crystal & symmetry & case & theory & remark & classical barrier to electron trapping by the defect in charge state 0, from configuration-coordinate curves [eV] \\
\hline
monoclinic HfO2 & P21/c & Mg on Hf's site next to interstitial H, net spin 1 μB at charge 0 and 0 μB at charge -1 & r²SCAN & one charge is never the lowest (negative U); such barriers missed their lab check, and real ones can be far lower & 1.41 \\